[PBE0-D3(BJ)//ωB97X-D3(BJ)] gas-phase dissociative electron attachment e⁻ + InMe2(dmp) → InMe(dmp) + CH3⁻, dmp: 3-dimethylaminopropyl (remark: not checked against measurements): thermochemical threshold energy at 0 K = 2.78 eV
[r2SCAN-D4//ωB97X-D3(BJ)] the gas-phase dissociative ionization e⁻ + MoCp2 → MoCp⁺ + Cp + 2 e⁻ (remark: not checked against measurements): thermochemical threshold energy at 0 K = 11.06 eV
[B2GP-PLYP-D3(BJ)//ωB97X-D3(BJ)] gas-phase dissociative ionization e⁻ + Ru(C6H6)(C4H6) → Ru(C6H6)⁺ + 1,3-C4H6 + 2 e⁻, ligand: butadiene (remark: not checked against measurements): thermochemical threshold energy at 0 K = 10.27 eV
[ωB97M-V//ωB97X-D3(BJ)] the gas-phase dissociative electron attachment e⁻ + CuHCl → CuH + Cl⁻ (remark: not checked against measurements): thermochemical threshold energy at 0 K = -1.08 eV
[PBE0-D3(BJ)//ωB97X-D3(BJ)] gas-phase dissociative electron attachment e⁻ + Zr(NCO)(OMe)3 → Zr(NCO)(OMe)2⁻ + OCH3 (remark: not checked against measurements): thermochemical threshold energy at 0 K = 4.18 eV
[PBE0-D3(BJ)//ωB97X-D3(BJ)] electron-impact fragmentation of HfF₃(OH) gas into the cation HfF₂(OH)⁺ and the atomic anion F⁻ (remark: not checked against measurements): thermochemical threshold energy at 0 K = 11.00 eV
[ωB97M-V//ωB97X-D3(BJ)] SiCl₂(NH₃) + Cl⁺ + 2e⁻ channel in the electron ionization of gas-phase SiCl₃(NH₃) (remark: not checked against measurements): thermochemical threshold energy at 0 K = 15.18 eV
[PBE0-D3(BJ)//ωB97X-D3(BJ)] the gas-phase dissociative electron attachment e⁻ + GeMe3(OAc) → GeMe3⁻ + OAc (remark: not checked against measurements): thermochemical threshold energy at 0 K = 3.12 eV